Calculated properties

Q: What does r2SCAN give for B$_6$Cr$_2$V (P6/mmm, hexagonal)?
A: The (ρλ)_max (worst transport axis) is 26.5 ×10⁻¹⁶ Ω m².

Task: estimate the r2SCAN+rVV10 result for Ta2CSe2 (P-3m1).
Answer: average interband contribution to Im(ε) in the 800–2500 nm range 25

Task: estimate the r2SCAN+rVV10 result for BaCoSb2 (Cmcm).
Answer: DOS at E$_F$ with SOC 0.49 per eV per atom

Task: estimate the r2SCAN result for YNiIn (Pnma).
Answer: yttrium electric field gradient (V$_{zz}$) 3.75 ×10²¹ V/m², yttrium electric field gradient (EFG) asymmetry parameter 0.15, nickel electric field gradient (V$_{zz}$) 4.87 ×10²¹ V/m², nickel electric field gradient (EFG) asymmetry parameter 0.74, unsigned quadrupole coupling constant (QCC) of Ni 19.1 MHz and highest Ni NQR frequency 10.4 MHz

Q: What does r2SCAN give for AlV$_2$W (Ama2, orthorhombic)?
A: The DOS at E$_F$ with SOC is 0.95 per eV per atom and the E$_{coh}$ with spin-orbit coupling is 5.28 eV/atom.

Task: estimate the r2SCAN result for Hf3Pt2Al4 (C2/m).
Answer: L* value 76, a* coordinate in CIELAB color space -1, colour coordinate b* 3 and colour coordinate C* (CIELAB) 3

Task: estimate the r2SCAN result for NbV$_4$W$_3$ (Pmmm, orthorhombic).
Answer: bulk modulus B 234 GPa

Q: What does r2SCAN+U give for K2InNpBr6 (P21/c)?
A: The number of electrons in occupied 3p states per K atom is 6.0, the centroid of the occupied K 3p PDOS (E$_{VBM}$ = 0) is -13.57 eV, the number of electrons in occupied 5s states per In atom is 1.9, the centroid of the occupied In 5s PDOS (E$_{VBM}$ = 0) is -2.71 eV, the number of electrons in occupied 5p states per In atom is 0.8 and the number of electrons in occupied 6d states per Np atom is 1.7.

Task: estimate the r2SCAN result for Cu$_7$Ga$_3$Y$_2$ (P2/m, monoclinic).
Answer: Cu–Ga nearest-neighbor distance 2.47 Å, distance between nearest copper atoms 2.50 Å and Y–Cu nearest-neighbor distance 2.89 Å

Q: What does r2SCAN+U give for Cl$_6$Rb$_3$U (P2$_1$/c, monoclinic)?
A: The spacing between the uppermost valence band and the next one of like spin is 0.00 eV.

Task: estimate the r2SCAN+rVV10 result for C11H15N3O3 (P-1).
Answer: conduction-band density-of-states effective mass 4.5 m0, electron effective density of states (Nc) at 300 K 2.4e+20 cm⁻³, E$_{CB2}$ − E$_{CB1}$ 0.26 eV, hole eff. mass 14 m0, m*$_{DOS}$,h 12 m0 and hole effective density of states (Nv) at 300 K 9.8e+20 cm⁻³

Q: What does r2SCAN give for Ag$_2$CuS$_4$Te (I$\bar{4}$, tetragonal)?
A: The (ρλ)_max (worst transport axis) is 70.8 ×10⁻¹⁶ Ω m².